| compound | space group | case | theory | result |
|---|---|---|---|---|
| calcium ruthenium nitride CaRuN2 | R3m, #160 | neutral vacant Ca site (Va_Ca), 28-atom supercell | PBE | DOS within ~0.4 eV of E_F 0.570 states/eV per atom |
| tungsten molybdenum nitride WMo7N8 | P2/m, #10 | O substitutional on N (O_N) (site 4 of 4), 12.5% O-doped | r2SCAN | DOS within ~0.4 eV of E_F 0.457 states/eV per atom |
| tantalum niobium carbide TaNbC2 | C2/m, #12 | - | PBEsol | DOS within ~0.4 eV of E_F 0.330 states/eV per atom |
| Sr-Ca-Cu compound SrCaCu10 | P6/mmm, #191 | neutral interstitial H atom (H_i), 36-atom supercell | PBE | DOS within ~0.4 eV of E_F 0.387 states/eV per atom |
| Li-In compound LiIn | Pm-3m, #221 | neutral vacant Li site (Va_Li), 32-atom supercell | PBEsol | DOS within ~0.4 eV of E_F 0.312 states/eV per atom |
| TiPtSe2Te2 | P3m1, #156 | Bi substitutional on Te (Bi_Te) (site 2 of 4), 8.33% Bi-doped | PBE+D3(BJ) | DOS within ~0.4 eV of E_F 0.421 states/eV per atom |
| Ag-Cu-Al compound AgCuAl6 | P4/mmm, #123 | Pt substitutional on Cu (Pt_Cu), 1-in-4 replacement | PBE | DOS within ~0.4 eV of E_F 0.349 states/eV per atom |
| orthorhombic molybdenum hemicarbide | - | - | BLYP | DOS within ~0.4 eV of E_F 0.590 states/eV per atom |
| Au-Cu-Sn compound Au3Cu3Sn2 | Amm2, #38 | neutral Au-on-Cu antisite (Au_Cu) (11-fold site), 32-atom supercell | PBEsol | DOS within ~0.4 eV of E_F 0.280 states/eV per atom |
| hcp elemental silver | P63/mmc, #194 | ε_biaxial = -0.75%, strain plane (0001) | PBE+D3(BJ) | DOS within ~0.4 eV of E_F 0.280 states/eV per atom |
| hafnium zirconium niobium nitride Hf3ZrNb4N8 | P-6m2, #187 | - | r2SCAN | DOS within ~0.4 eV of E_F 0.357 states/eV per atom |
| Ni-Cu-Al compound NiCu2Al3 | P2/m, #10 | neutral vacant Al site (Va_Al) (next to 4 Cu and 4 Ni), 24-atom supercell | r2SCAN | DOS within ~0.4 eV of E_F 0.251 states/eV per atom |
| PtPdTe2S2 | Pm, #6 | neutral vacant S site (Va_S) (next to 2 Pd and 1 Pt), 24-atom supercell | PBE+D3(BJ) | DOS within ~0.4 eV of E_F 0.376 states/eV per atom |
| Ru-Co-Al compound RuCoAl2 | R-3m, #166 | Sn substitutional on Al (Sn_Al) (next to 2 Co and 6 Ru), 6.25% Sn-doped | r2SCAN+rVV10 | DOS within ~0.4 eV of E_F 0.436 states/eV per atom |
| molybdenum gallium antimonide Mo6GaSb | Pm-3, #200 | neutral Mo-on-Ga antisite (Mo_Ga), 32-atom supercell | PBE | DOS within ~0.4 eV of E_F 0.647 states/eV per atom |
| Zr-Ni compound ZrNi2 | Fd-3m, #227 | Fe substitutional on Ni (Fe_Ni), 25% Fe-doped | LAK | DOS within ~0.4 eV of E_F 0.878 states/eV per atom; spin polarization P close to the Fermi level -6.13 %; net spin magnetic moment per cell 2.7 μ_B; highest spin magnetic moment among all atomic sites 2.817 μ_B |